{"formula": "BiNbC2", "sg": "P6_3mc, hexagonal", "case": "pressure: 2 GPa", "xc": "LDA", "volume [Å³ per atom]": 17.7}
{"formula": "Sr3O2Te", "sg": "P-3m1, trigonal", "xc": "MACE-MPA-0+D3(BJ) (machine-learned potential)", "volume [Å³ per atom]": 22.7}
{"formula": "TiNiSi2", "sg": "P4/mmm", "case": "+1.5% biaxial strain in the (001) plane", "xc": "PBEsol", "volume [Å³ per atom]": 12.7}
{"formula": "ordered TaS0.25Se1.75", "sg": "P3m1, trigonal", "xc": "LDA", "remark": "doubtful: it includes the strain energy of another functional's geometry", "energy of formation [eV per atom]": -0.89}
{"formula": "B2NSb", "sg": "P-6m2, hexagonal", "xc": "LDA+SOC", "volume [Å³ per atom]": 14.5}
{"formula": "HfPd2NiSi4", "sg": "Pm, monoclinic", "xc": "PBEsol", "density of states within about 0.2 eV of the Fermi level [states/eV per atom]": 0.482}
{"formula": "body-centered cubic Ni", "case": "pressure: 2.5 GPa", "xc": "PBEsol", "density of states within about 0.2 eV of the Fermi level [states/eV per atom]": 1.812, "mean Fermi velocity [10⁵ m/s]": 2.938}
{"formula": "cubic CdS", "sg": "F-43m, cubic", "xc": "HSE06", "calculated band gap [eV]": 1.75, "observed": "band gap = 2.5 eV (β, zincblende)"}
{"formula": "HfVN2", "sg": "P4/mmm, tetragonal", "case": "uniaxially strained by -1.2% along [100]", "xc": "LDA", "remark": "not the ground state", "net moment [μB per atom]": 0.07}
{"formula": "Hf3Ta2Nb2N7", "sg": "R3m, rhombohedral", "xc": "PBE", "volume [Å³ per atom]": 11.2}
{"formula": "MnFePd", "sg": "P3m1, trigonal", "case": "same cell size and shape as MnFeCo", "xc": "LDA", "density of states within about 0.2 eV of the Fermi level [states/eV per atom]": 1.031, "mean Fermi velocity [10⁵ m/s]": 3.732}
{"formula": "3C-SiC", "sg": "F-43m", "case": "+2.4% shear strain between [001] and [110]", "xc": "PBEsol", "hole mass (harmonic mean over directions) [m_e]": 0.512, "energy relative to the unstrained cell [meV/atom]": 4.536, "shear stress [GPa]": 5.851, "observed": "unstrained SiC (3C, F-43m): hole mass = 0.45 m_e"}